Simulation summary

HSE06 on r2SCAN geometries predicts that a Ga atom (bonded to 4 O; 3.05 Å from the defect) at an O vacancy holding two H (charge +2; as one H on metal and a hydroxyl; the missing O was bonded to 1 Ga and 2 Zn; nearest metals Ga at 1.7 Å, Zn at 2.1 Å, Zn at 2.1 Å, Zn at 2.9 Å and Zn at 3.8 Å) in a-GaZnO (Ga:Zn = 1:1) (remark: such values missed their lab check; a learned potential made the glass) has a gallium-71 quadrupolar coupling C_Q of 11.7 MHz. r2SCAN gives a Ga atom (bonded to 4 O; 2.63 Å from the defect) at an O vacancy (charge 0; the missing O was bonded to 3 Ga; nearest metals Ga at 1.5 Å, Ga at 1.6 Å, Ga at 2.6 Å, In at 3.1 Å and Ga at 3.4 Å) in amorphous In-Ga oxide (In:Ga = 1:2) (remark: such values missed their lab check; a learned potential made the glass) a gallium-71 quadrupolar coupling C_Q of 16.6 MHz and an EFG tensor asymmetry of 0.53. HSE06 on r2SCAN geometries gives a Ga atom (bonded to 5 O; 3.44 Å from the defect) at an O vacancy (charge 0; the missing O was bonded to 2 Ga and 1 Zn; nearest metals Ga at 1.4 Å, Ga at 1.5 Å, Zn at 2.1 Å, Zn at 3.1 Å and Ga at 3.1 Å) in amorphous Ga-Zn oxide (Ga:Zn = 2:1) (remark: such values missed their lab check; a learned potential made the glass) a gallium-71 quadrupolar coupling C_Q of 20.3 MHz. LAK on r2SCAN geometries predicts that a Ga atom (bonded to 5 O; to 4 O without the defect; 3.68 Å from the defect) at an O vacancy holding one H (charge +1; as H on metal; the missing O was bonded to 3 Ga; nearest metals Ga at 1.8 Å, Ga at 2.0 Å, Ga at 2.1 Å, Ga at 3.1 Å and Ga at 3.6 Å) in a-InGaO (In:Ga = 1:5) (remark: such values missed their lab check; a learned potential made the glass) has a gallium-71 quadrupolar coupling C_Q of 29.0 MHz. r2SCAN gives a Ga atom (bonded to 4 O at 1.80 to 1.89 Å) (the 3rd highest in coupling of 3 such) in amorphous Ga-Zn oxide (Ga:Zn = 5:1) (defect-free, quenched sample 7) (remark: such values missed their lab check; a learned potential made the glass) a gallium-71 quadrupolar coupling C_Q of -16.4 MHz and an EFG tensor asymmetry of 0.61. LAK on r2SCAN geometries gives a Ga atom (bonded to 5 O; 3.95 Å from the defect) at interstitial H (charge -1; as a hydroxyl; nearest metals Ga at 2.4 Å, Ga at 2.5 Å, Ga at 2.7 Å, Ga at 3.3 Å and Ga at 3.3 Å) in amorphous Ga2O3 (remark: such values missed their lab check; a learned potential made the glass; metals trap two of the electrons; includes a lasting rearrangement of the glass) a gallium-71 quadrupolar coupling C_Q of -16.1 MHz. r2SCAN gives a Ga atom (bonded to 4 O at 1.83 to 1.88 Å) (the 3rd highest in coupling of 3 such) in a-InGaO (In:Ga = 1:1) (pristine, quenched model 8) (remark: such values missed their lab check; a learned potential made the glass) a gallium-71 quadrupolar coupling C_Q of -17.8 MHz and an EFG tensor asymmetry of 0.75. LAK on r2SCAN geometries predicts that a Ga atom (bonded to 5 O; 3.94 Å from the defect) at interstitial H (charge -1; as H on metal; nearest metals In at 1.8 Å, In at 1.9 Å, In at 2.7 Å, In at 3.0 Å and Zn at 3.2 Å) in amorphous oxide with a metal composition of In:Ga:Zn = 3:2:1 (remark: such values missed their lab check; a learned potential made the glass; usually not the lowest form at this charge) has a gallium-71 quadrupolar coupling C_Q of 19.1 MHz.